DFT results

Pb$_7$S$_3$SeTe$_3$ in #8, neutral Pb-site vacancy (site 6 of 7), 42-site supercell, all Δμ = 0 relative to the elemental phases / PBEsol (remark: doubtful) / energy of formation: 2.2 eV
Ba2RuN2 in I4/mmm, neutral Ru vacancy, 25-atom cell, from the pure elements / PET-OMat-S (machine-learned potential) (remark: doubtful: the cell isn't fully relaxed) / energy of formation: 1.3 eV
C$_4$Hf$_2$NbTi in #10, neutral Hf-on-Nb antisite defect, 32-site supercell, all Δμ = 0 relative to the elemental phases / PBEsol / energy of formation: -0.5 eV
AlFeH$_6$Na in #149, neutral Fe-site vacancy, 72-site supercell, all Δμ = 0 relative to the elemental phases / PBEsol / energy of formation: 3.3 eV